| Compound | Symmetry | System | Functional | Remark | Result |
|---|---|---|---|---|---|
| reaction of Si(OH)2F–OSi(OH)3 (model compound for SiO2) with H3PO4 and the H3O⁺ ion that cleaves the Si–O linkage in water | - | 3 extra explicit H2O, [preassociated etchant] = 1 M, associative mechanism | ωB97M-V/C-PCM//B3LYP-D4 | this method missed its lab check | G(reactant complex) − G(separated reactants) at 25 °C 5.6 kJ/mol; Gibbs energy of activation Δ‡G for TS1 measured from the isolated reactants (formation of the Si-O bond, 25 °C) 46.4 kJ/mol; Gibbs free energy of the first intermediate (adduct) relative to the separated reactants at 25 °C 39.7 kJ/mol; ΔG‡(TS2, H transfer) measured from the separated reactants at 25 °C 62.4 kJ/mol; Gibbs free energy of the second intermediate (adduct) relative to the separated reactants at 25 °C 49.3 kJ/mol; Gibbs free energy change from the isolated reactants to transition state 3 (silicon–oxygen bond scission) at 25 °C 50.3 kJ/mol |
| AlN(0001) with a mixed termination of 75% Al–NH2 and 25% Al–NH3, after F replaces 3.0 × 10¹⁴ NH2 per cm² | - | cell area 1.00 nm² | HSE06//r²SCAN+rVV10 | the polar slab has an unscreened field | change in vacuum level on surface modification, aligned to the potential in the slab interior 0.53 eV |
| otherwise clean Ge(001)-2×1 | - | reaction PH2* → PH* + H* (decomposition of an adsorbed fragment; the group's H moves to a surface Ge atom that is bonded to its site, and its P atom bonds to a surface Ge atom that is bonded to its site) at neighbouring atoms of two dimers in one row (Ge-PH2 and Ge-H), 2.56 nm² cell | r²SCAN+rVV10 | - | zero-point energy correction to the activation energy -0.07 eV; change in the calculated reaction energy on including ZPE -0.01 eV |
| a-InGaZnO4 (cooling rate 270 K/ps) | - | In atom (bonded to 4 O at 2.02 to 2.10 Å), pristine structure from quench run 6 | HSE06 on r²SCAN geometries | such values missed their lab check, which had only other elements; a learned potential made the glass | ¹¹⁵In quadrupole coupling C_Q (eQV_zz/h) 228 MHz |
| amorphous multicomponent oxide with In, Ga and Zn cations in a mole ratio of 4:1:1 | - | O atom (bonded to 4 In at 2.14 to 2.34 Å), pristine structure from quench run 4 | LAK on r²SCAN geometries | such values missed their lab check; a learned potential made the glass | electric quadrupole coupling constant C_Q of the O-17 nucleus -2.33 MHz |
| the reaction MoF6* + AlH3* → MoF5* + AlH3F* on Mo(110) | - | - | harmonic transition-state theory on rev-vdW-DF2 | this method missed its lab check on barriers; an adsorbed state has a lower form, perhaps behind a barrier; only an estimate, as no saddle converged; a reactant or product has no intact minimum; further bonds break past the saddle | log10 of the site-normalized forward rate constant in s⁻¹ at unit coverages, 200 °C -2.5; log10 of the site-normalized forward rate constant in s⁻¹ at unit coverages, 300 °C 0.1; log10 of the site-normalized forward rate constant in s⁻¹ at unit coverages, 400 °C 2.0 |
| adlayer of CO on the Si-terminated (111) surface of CoSi2 | - | A = 1.12 nm² | r²SCAN+rVV10//rev-vdW-DF2 | not checked against measurements | mean adsorption energy (per adsorbate, negative for favorable adsorption) at a surface density of 12.6 nm⁻² -0.85 eV |
| Ru_6 on clean monoclinic ZrO2(-111) | - | most favorable stacked or standing-up configuration | r²SCAN+rVV10 | the program warned about an electronic state | shortest Ru-Ru internuclear distance in the cluster 2.26 Å; shortest bond length to surface O 2.06 Å; net Bader charge of the cluster 0.38 e; sum of the Hirshfeld spin moments of the cluster atoms 0.0 μB; adhesion energy relative to the free cluster frozen in its supported geometry (positive = bound) 6.99 eV |
| Ti5Si3 (pentatitanium trisilicide) | P6_3/mcm, No. 193 | silicon self-interstitial | PBEsol + defect scattering theory | not checked against measurements; only the initial slope, as a whole at.% may add far less | direction-averaged residual resistivity per atomic percent in the dilute limit 45.0 μΩ cm per at.% |
| amorphous Ga-Zn oxide (Ga:Zn = 1:1) | - | Ga atom (bonded to 4 O at 1.79 to 1.85 Å), defect-free, quenched sample 2 | HSE06 on r²SCAN geometries | such values missed their lab check; a learned potential made the glass | quadrupole interaction constant C_Q of the ⁷¹Ga nucleus -16.7 MHz |
| gaseous PhSH | - | name: benzenethiol | r²SCAN-D4//ωB97X-D3(BJ) | this method's mean absolute error is over its lab check's limit | vertical ionization energy 8.12 eV |
| bare Ru(0001) | - | reaction acetone → C3H5O* + H* (by C-H scission), 1.01 nm² cell | optB88-vdW//r²SCAN+rVV10 | r2SCAN+rVV10 missed its lab check on barriers | reaction barrier from the adsorbed state 0.51 eV; energy of the transition state with respect to the separated reactants -0.54 eV |
| dissociation of adsorbed CH3NC(CH3)NCH into adsorbed CH3NC(CH3)NC and H on Rh(111) | - | - | r²SCAN+rVV10//rev-vdW-DF2 | not checked against measurements; the slab's lower magnetic state isn't used | energy of reaction with all species adsorbed separately -0.26 eV |
| gas-phase dissociative electron attachment e⁻ + Ru(CO)(PMe3) → Ru(CO)⁻ + PMe3 | - | - | B2GP-PLYP-D3(BJ)//ωB97X-D3(BJ) | not checked against measurements; a ground state's spin is unsure; spin-contaminated | thermochemical threshold Eth(0 K) 1.19 eV |
| monoclinic HfO2 | P21/c | Ti on Hf's site, neutral, 1e20 defects/cm³, 300 K, relaxation-time approximation | HSE06 (partly with r²SCAN force constants) + T-matrix and Boltzmann transport | the same calculation in r2SCAN missed its lab check; the host's anharmonic force constants fit less well than usual | frequency below which phonons carry 50% of the heat 2.2 THz; Λph at 50% cumulative κph 41 nm |
| organosilicate glass (SiCOH) with two methyl groups to three Si (modelled as Si27C18O45H54) | - | one HF molecule, at one cell's bottleneck, centred 2.19 Å from the nearest atom of the undisturbed glass, closest contact H to H 1.87 Å | r²SCAN+rVV10 | not checked against measurements; the glass is a bond-switching model; a lower path may be missing | percolation barrier for permeation through the glass, measured from the free gas -0.22 eV; activation energy for diffusion, from the most stable site to the top of the easiest path through the glass 0.35 eV; zero-point energy correction to the permeation barrier 0.03 eV |
| amorphous Al2O3 surface at a coverage of 7.2 OH per nm² | - | C atom (bonded to 3 H and C; one of 2 alike) of intact adsorbed SiH3(NEt2), coverage 0.90 × 10¹⁴ cm⁻² | r²SCAN ΔSCF on r²SCAN+rVV10 geometries | its lab check passed, but had no case like this; one small patch, and a learned potential made the glass; the surface is metastable, as it has a lower form | EB(C 1s) (adsorbate-free surface E_vac = 0, calibrated to one experimental line) 290.20 eV |
| dissociative attachment process e + LaOF → O⁻ + LaF in the gas phase | - | - | PBE0-D3(BJ)//ωB97X-D3(BJ) | not checked against measurements | thermochemical threshold Eth(0 K) 5.81 eV |
| aqueous-phase scission of the silicon–oxygen bond in SiF3-OSi(OSiH3)3 (a molecular model for SiO2) by HF | - | 3 additional explicit water molecules, 1 M etchant, associative mechanism | ωB97M-V/C-PCM//B3LYP-D4 | this method missed its lab check; the change with temperature is unreliable | log10 of the pseudo-first-order Eyring rate constant per bond in s⁻¹ at 80 °C and 1 mol/L etchant 5.4 |
| interstitial H in amorphous In2O3 | - | charge -1, with H bonded to In at 1.93 Å, In at 2.03 Å, and 2.53 Å from the nearest O | DFT (r2SCAN) | a learned potential made the glass; this method's wavenumbers just missed their lab check | highest hydrogen mode frequency, harmonic 1225 cm^-1; Bader charge on H -0.46 e |
| otherwise H-passivated 4H-SiC(000-1) surface with bilayer-high steps | - | reaction SiH3* + H* → SiH2* + H2(g) (elimination from an adsorbed fragment; the group's H leaves with the other site's H) at an atom of a step's edge and the lower terrace's nearest (Si-SiH3 and C-H), surface supercell of 2.62 nm² | transition-state theory on r²SCAN+rVV10 | not checked against measurements | log10(k/s⁻¹) at 1100 °C 1.5; log10(k/s⁻¹) at 1350 °C 3.3; log10(k/s⁻¹) at 1600 °C 4.5 |
| Kr–Sb pair (neutral atoms, isolated) | - | pair energy minus the sum of the isolated-atom energies, lowest state found | scalar-relativistic ωB97M-V | not checked against measurements | pair potential V(r) at r = 0.7 Å 930.9 eV; pair potential V(r) at r = 0.8 Å 568.2 eV; pair potential V(r) at r = 0.9 Å 353.5 eV; pair potential V(r) at r = 1 Å 228.4 eV; pair potential V(r) at r = 1.1 Å 152.9 eV; pair potential V(r) at r = 1.2 Å 104.9 eV |
| amorphous multicomponent oxide with In, Ga and Zn cations in a mole ratio of 1:1:4 | - | Zn atom (bonded to 4 O; 3.44 Å from the defect) at an O vacancy holding one H (charge -1; as H on metal; the missing O was bonded to 4 Zn; nearest metals Zn at 1.9 Å, Zn at 2.1 Å, Zn at 2.1 Å, Zn at 2.8 Å and Zn at 3.0 Å) | HSE06 on r²SCAN geometries | such values missed their lab check; a learned potential made the glass; it may ionize in a larger cell; metals trap two of the electrons, and in HSE06 such forms are almost never as stable as charge +1 | ⁶⁷Zn NQCC (C_Q) 24.5 MHz |
| amorphous SiO2 (OH/Si = 1/6, modeled as Si36O75H6) | - | one Ne atom, at the migration bottleneck of one glass model, inside a ring with 7 Si and 7 O members, centred 2.1 Å from the nearest atom before gas insertion, tightest contact 2.34 Å from guest Ne to host O | transition-state theory on r²SCAN+rVV10 | not checked against measurements; the glass is a bond-switching model; uncertain by an order of magnitude or more; a real film may be far more permeable | log10 of that cell's dilute-gas permeability in mol/(m s Pa) at 25 °C -21.0; log10 of that cell's dilute-gas permeability in mol/(m s Pa) at 200 °C -18.2; log10 of that cell's dilute-gas permeability in mol/(m s Pa) at 400 °C -16.8 |
| gas-phase reaction InCl2(NEtMe) → InCl(NEtMe) + Cl | - | - | a collision-limit estimate on ωB97M-V//PBE0-D3(BJ) | not checked against measurements | upper limit of log10 k∞ (k∞ in s⁻¹) at 200 °C -22.7; upper limit of log10 k∞ (k∞ in s⁻¹) at 300 °C -15.6; upper limit of log10 k∞ (k∞ in s⁻¹) at 400 °C -10.6 |
| HfAl | Cmcm, No. 63 | Hf_Al-V_Al pair | DFT (PBEsol) | the same calculation in r2SCAN missed its lab check on diffusion in compounds | defect formation energy (effective), E_f^eff, for the on-stoichiometry crystal at 300 °C 3.11 eV |
| a-SiO2 with a surface OH coverage of 4.1 per nm² | - | inhibitor layer of hexamethyldisilazane (bound by SiMe3(NHSiMe3) + H* → SiC3H9* + SiC3H11N), surface cell area 1.45 nm², 0.7 molecules nm⁻² | r²SCAN+rVV10 | one patch of a glass that a learned potential made; the slab has a lower form | E_HOMO − E_vac of the slab -7.61 eV; E_LUMO of the slab relative to E_vac -1.83 eV |
| dissociation of adsorbed CH3CHCH2 into adsorbed CH3CCH2 and H on Cu(111) | - | - | rev-vdW-DF2 | not checked against measurements | energy of reaction with all species adsorbed separately 0.82 eV |
| cyclo[CH(SiI3)CHCHCHCH] in the adsorbed state on the (210) facet of TiSi terminated by silicon (Miller indices for b < c < a) | - | - | rev-vdW-DF2 | - | smallest bond length between I of the adsorbate and Ti of the surface 2.83 Å; shortest Si(adsorbate)–Si(surface) bond length 2.45 Å; smallest bond length between I of the adsorbate and Si of the surface 3.10 Å; maximum I-Si bond length within the adsorbate 2.82 Å; Si–C bond distance in the adsorbate 1.99 Å; longest intra-adsorbate C-C bond length 1.49 Å |
| amorphous oxide of In and Ga in the atomic ratio 1:5 | - | Ga atom (bonded to 5 O at 1.88 to 1.98 Å), pristine structure from quench run 1 | r²SCAN with semicore states | such values missed their lab check; a learned potential made the glass | quadrupole interaction constant C_Q of the ⁷¹Ga nucleus -18.2 MHz |
| amorphous multicomponent oxide with In, Ga and Zn cations in a mole ratio of 1:1:2 | - | O atom (neighbours Zn at 1.92 Å (which has 4 O), In at 2.13 Å (5 O), Ga at 2.16 Å (4 O), In at 2.21 Å (6 O); 2.45 Å from the defect) at an O vacancy (charge 0; the missing O was bonded to 2 Ga and 1 Zn; nearest metals Ga at 1.6 Å, Ga at 1.6 Å, Zn at 2.4 Å, Zn at 3.2 Å and Zn at 3.6 Å), 1 eV smearing, energy calibration from the experimental ZnO peak position | LAK with a full core hole on r²SCAN geometries | such values missed their lab check; a learned potential made the glass | O K-edge absorption onset at a cross section of 0.25 Mb 531.85 eV; O K-edge XAS intensity-weighted average energy (IWAE, 528–548 eV) 538.28 eV; O K-edge NEXAFS peak position (1st of 2) 533.3 eV; E_peak (O K-edge XAS, 2nd of 2 peaks) 538.7 eV |
| Al(N(CH3)2)Cp adsorbed on Al/Ni-terminated NiAl(110) | - | - | rev-vdW-DF2 | - | net QTAIM charge on the adsorbate 0.18 e; adsorption-induced work function change at a coverage of one adsorbate per 0.94 nm² -0.88 eV; largest harmonic frequency of the adsorbed species 3132 cm^-1 |